Compound & Symmetry & Case & Method & Remark & Result \\
\hline
cubic Sc₂O₃ & - & point defect Mg_Sc, on the 24d site with 6 O neighbours at a mean 2.12 Å & DD-RSH-CAM & - & distance from the Mg atom to its nearest neighbour, O (charge +3) 1.92 Å; displacement of the Mg atom from the lattice site (charge +3) 0.49 Å; distance from the Mg atom to its nearest neighbour, O (charge +1) 2.04 Å; displacement of the Mg atom from the lattice site (charge +1) 0.21 Å; distance from the Mg atom to its nearest neighbour, O (charge -1) 2.08 Å; displacement of the Mg atom from the lattice site (charge -1) 0.03 Å \\
HfZrO4 & Cmmm & interstitial Mg & DD-RSH-CAM & this charge state isn't settled & distance from the Mg atom to its nearest neighbour, O (charge +2) 1.89 Å; distance from the Mg atom to its nearest neighbour, O (charge +1) 1.89 Å; distance from the Mg atom to its nearest neighbour, O (charge -1) 1.88 Å \\
orthorhombic ZrO₂ & Pca2₁ & point defect Mgᵢ & DFT (r2SCAN) & - & distance from the Mg atom to its nearest neighbour, O (charge +1) 1.90 Å; distance from the Mg atom to its nearest neighbour, O (charge 0) 1.89 Å \\
sinoite (Si₂ON₂) & - & point defect Mg_Si & DFT (r2SCAN) & this charge state isn't settled & distance from the Mg atom to its nearest neighbour, O (charge -1) 1.82 Å; displacement of the Mg atom from the lattice site (charge -1) 0.26 Å \\
α-quartz SiO₂ & P3₂21 & point defect Mg_Si & hybrid DFT (HSE06) & this charge state isn't settled & distance from the Mg atom to its nearest neighbour, O (charge +3) 1.96 Å; displacement of the Mg atom from the lattice site (charge +3) 2.26 Å; distance from the Mg atom to its nearest neighbour, O (charge +1) 1.88 Å; displacement of the Mg atom from the lattice site (charge +1) 0.24 Å; distance from the Mg atom to its nearest neighbour, O (charge -1) 1.84 Å; displacement of the Mg atom from the lattice site (charge -1) 0.37 Å \\
alpha-Al2O3 & R-3c & interstitial Mg & DD-RSH-CAM & - & distance from the Mg atom to its nearest neighbour, O (charge +2) 1.94 Å; distance from the Mg atom to its nearest neighbour, O (charge +1) 2.01 Å; distance from the Mg atom to its nearest neighbour, O (charge 0) 1.95 Å \\
ferroelectric LiTaO₃ & - & point defect Mgᵢ & DFT (r2SCAN) & the guest may have taken a host atom's site & distance from the Mg atom to its nearest neighbour, O (charge +2) 2.01 Å \\
PbZrO3 & Pbam & Mg on Zr's site & DFT (r2SCAN) & this charge state isn't settled & distance from the Mg atom to its nearest neighbour, O (charge 0) 2.05 Å; displacement of the Mg atom from the lattice site (charge 0) 0.11 Å; distance from the Mg atom to its nearest neighbour, O (charge -2) 2.08 Å; displacement of the Mg atom from the lattice site (charge -2) 0.02 Å \\
tetragonal PbTiO₃ & P4mm & point defect Mgᵢ & DFT (r2SCAN) & - & distance from the Mg atom to its nearest neighbour, O (charge +2) 1.93 Å; distance from the Mg atom to its nearest neighbour, O (charge +1) 1.92 Å \\
ceria (CeO₂) & - & point defect Mg_Ce & DD-RSH-CAM & this charge state isn't settled & distance from the Mg atom to its nearest neighbour, O (charge +4) 1.99 Å; displacement of the Mg atom from the lattice site (charge +4) 0.65 Å; distance from the Mg atom to its nearest neighbour, O (charge +2) 2.05 Å; displacement of the Mg atom from the lattice site (charge +2) 0.69 Å; distance from the Mg atom to its nearest neighbour, O (charge +1) 2.02 Å; displacement of the Mg atom from the lattice site (charge +1) 0.67 Å \\
ferroelectric LiNbO3 & R3c & Mg on Li's site & DFT (r2SCAN) & this charge state isn't settled & distance from the Mg atom to its nearest neighbour, O (charge 0) 2.01 Å; displacement of the Mg atom from the lattice site (charge 0) 0.05 Å \\
wurtzite BeO & P6₃mc & point defect Mgᵢ & DD-RSH-CAM & - & distance from the Mg atom to its nearest neighbour, O (charge +2) 1.86 Å \\